Formula  Space group  Theory  Result
LiC3O3N3H3Cl  R3m  r²SCAN+rVV10, harmonic  lowest optical phonon at Γ (negative if imaginary) by r2SCAN 32 cm⁻¹; highest phonon at Γ without the LO shift by r2SCAN 3201 cm⁻¹; lowest phonon among the waves that double the cell (negative if imaginary) by r2SCAN -30 cm⁻¹; most imaginary phonon (negative, or 0 if there is none) by r2SCAN -30 cm⁻¹; top of the phonon spectrum by r2SCAN 3223 cm⁻¹
rock salt LaN  -  r²SCAN, harmonic  lowest optical phonon at Γ (negative if imaginary) by r2SCAN -196 cm⁻¹; highest phonon at Γ without the LO shift by r2SCAN -196 cm⁻¹; lowest phonon among the waves that double the cell (negative if imaginary) by r2SCAN -79 cm⁻¹; most imaginary phonon (negative, or 0 if there is none) by r2SCAN -196 cm⁻¹; top of the phonon spectrum by r2SCAN 511 cm⁻¹
Cs2HfS3  Cmcm  r²SCAN, harmonic  lowest optical phonon at Γ (negative if imaginary) by r2SCAN 37 cm⁻¹; highest phonon at Γ without the LO shift by r2SCAN 393 cm⁻¹; lowest phonon among the waves that double the cell (negative if imaginary) by r2SCAN 24 cm⁻¹; most imaginary phonon (negative, or 0 if there is none) by r2SCAN 0 cm⁻¹; top of the phonon spectrum by r2SCAN 405 cm⁻¹; mean phonon frequency by r2SCAN 146 cm⁻¹
LaMn4Si2  Cmmm  r²SCAN, harmonic  lowest optical phonon at Γ (negative if imaginary) by r2SCAN 118 cm⁻¹; highest phonon at Γ without the LO shift by r2SCAN 319 cm⁻¹; lowest phonon among the waves that double the cell (negative if imaginary) by r2SCAN 81 cm⁻¹; most imaginary phonon (negative, or 0 if there is none) by r2SCAN 0 cm⁻¹; top of the phonon spectrum by r2SCAN 333 cm⁻¹; mean phonon frequency by r2SCAN 187 cm⁻¹
K4P2O6·4H2O  Cc  r²SCAN+rVV10, harmonic  lowest optical phonon at Γ (negative if imaginary) by r2SCAN 46 cm⁻¹; highest phonon at Γ without the LO shift by r2SCAN 3437 cm⁻¹; lowest phonon among the waves that double the cell (negative if imaginary) by r2SCAN 30 cm⁻¹; most imaginary phonon (negative, or 0 if there is none) by r2SCAN 0 cm⁻¹; top of the phonon spectrum by r2SCAN 3442 cm⁻¹; mean phonon frequency by r2SCAN 808 cm⁻¹
Bi6O12Te  R-3  r²SCAN+rVV10, harmonic  lowest optical phonon at Γ (negative if imaginary) by r2SCAN 70 cm⁻¹; highest phonon at Γ without the LO shift by r2SCAN 706 cm⁻¹; lowest phonon among the waves that double the cell (negative if imaginary) by r2SCAN 36 cm⁻¹; most imaginary phonon (negative, or 0 if there is none) by r2SCAN 0 cm⁻¹; top of the phonon spectrum by r2SCAN 710 cm⁻¹; mean phonon frequency by r2SCAN 277 cm⁻¹
B2 ScAl  Pm-3m  r²SCAN, harmonic  lowest optical phonon at Γ (negative if imaginary) by r2SCAN 294 cm⁻¹; highest phonon at Γ without the LO shift by r2SCAN 294 cm⁻¹; lowest phonon among the waves that double the cell (negative if imaginary) by r2SCAN 58 cm⁻¹; most imaginary phonon (negative, or 0 if there is none) by r2SCAN 0 cm⁻¹; top of the phonon spectrum by r2SCAN 350 cm⁻¹; mean phonon frequency by r2SCAN 221 cm⁻¹
AsInO3  R3m  r²SCAN, harmonic  lowest optical phonon at Γ (negative if imaginary) by r2SCAN 145 cm⁻¹; highest phonon at Γ without the LO shift by r2SCAN 759 cm⁻¹; lowest phonon among the waves that double the cell (negative if imaginary) by r2SCAN 53 cm⁻¹; most imaginary phonon (negative, or 0 if there is none) by r2SCAN 0 cm⁻¹; top of the phonon spectrum by r2SCAN 786 cm⁻¹; mean phonon frequency by r2SCAN 339 cm⁻¹
O7Sr3Ta2  I4/mmm  r²SCAN, harmonic  lowest optical phonon at Γ (negative if imaginary) by r2SCAN 70 cm⁻¹; highest phonon at Γ without the LO shift by r2SCAN 644 cm⁻¹; lowest phonon among the waves that double the cell (negative if imaginary) by r2SCAN -26 cm⁻¹; most imaginary phonon (negative, or 0 if there is none) by r2SCAN -26 cm⁻¹; top of the phonon spectrum by r2SCAN 777 cm⁻¹
MnGa3  P42/mnm  r²SCAN, harmonic  lowest optical phonon at Γ (negative if imaginary) by r2SCAN 48 cm⁻¹; highest phonon at Γ without the LO shift by r2SCAN 329 cm⁻¹; lowest phonon among the waves that double the cell (negative if imaginary) by r2SCAN 49 cm⁻¹; most imaginary phonon (negative, or 0 if there is none) by r2SCAN 0 cm⁻¹; top of the phonon spectrum by r2SCAN 339 cm⁻¹; mean phonon frequency by r2SCAN 165 cm⁻¹
Be2GeSiN4  I-4  r²SCAN, harmonic  lowest optical phonon at Γ (negative if imaginary) by r2SCAN 339 cm⁻¹; highest phonon at Γ without the LO shift by r2SCAN 853 cm⁻¹; lowest phonon among the waves that double the cell (negative if imaginary) by r2SCAN 194 cm⁻¹; most imaginary phonon (negative, or 0 if there is none) by r2SCAN 0 cm⁻¹; top of the phonon spectrum by r2SCAN 1022 cm⁻¹; mean phonon frequency by r2SCAN 589 cm⁻¹
CsF7Sc2  Cmmm  r²SCAN+rVV10, harmonic  lowest optical phonon at Γ (negative if imaginary) by r2SCAN 63 cm⁻¹; highest phonon at Γ without the LO shift by r2SCAN 521 cm⁻¹; lowest phonon among the waves that double the cell (negative if imaginary) by r2SCAN -24 cm⁻¹; most imaginary phonon (negative, or 0 if there is none) by r2SCAN -24 cm⁻¹; top of the phonon spectrum by r2SCAN 591 cm⁻¹
Cu4MgY  F-43m  r²SCAN, harmonic  lowest optical phonon at Γ (negative if imaginary) by r2SCAN 128 cm⁻¹; highest phonon at Γ without the LO shift by r2SCAN 256 cm⁻¹; lowest phonon among the waves that double the cell (negative if imaginary) by r2SCAN 83 cm⁻¹; most imaginary phonon (negative, or 0 if there is none) by r2SCAN 0 cm⁻¹; top of the phonon spectrum by r2SCAN 256 cm⁻¹; mean phonon frequency by r2SCAN 160 cm⁻¹
CTeY2  P63/mmc  r²SCAN, harmonic  lowest optical phonon at Γ (negative if imaginary) by r2SCAN 67 cm⁻¹; highest phonon at Γ without the LO shift by r2SCAN 486 cm⁻¹; lowest phonon among the waves that double the cell (negative if imaginary) by r2SCAN 39 cm⁻¹; most imaginary phonon (negative, or 0 if there is none) by r2SCAN 0 cm⁻¹; top of the phonon spectrum by r2SCAN 486 cm⁻¹; mean phonon frequency by r2SCAN 190 cm⁻¹
δ′-O3SiSr  -  r²SCAN, harmonic  lowest optical phonon at Γ (negative if imaginary) by r2SCAN 56 cm⁻¹; highest phonon at Γ without the LO shift by r2SCAN 1069 cm⁻¹; lowest phonon among the waves that double the cell (negative if imaginary) by r2SCAN 38 cm⁻¹; most imaginary phonon (negative, or 0 if there is none) by r2SCAN 0 cm⁻¹; top of the phonon spectrum by r2SCAN 1096 cm⁻¹; mean phonon frequency by r2SCAN 433 cm⁻¹
rock salt BiY  Fm-3m  r²SCAN+rVV10, harmonic  lowest optical phonon at Γ (negative if imaginary) by r2SCAN 143 cm⁻¹; highest phonon at Γ without the LO shift by r2SCAN 143 cm⁻¹; lowest phonon among the waves that double the cell (negative if imaginary) by r2SCAN 51 cm⁻¹; most imaginary phonon (negative, or 0 if there is none) by r2SCAN 0 cm⁻¹; top of the phonon spectrum by r2SCAN 175 cm⁻¹; mean phonon frequency by r2SCAN 107 cm⁻¹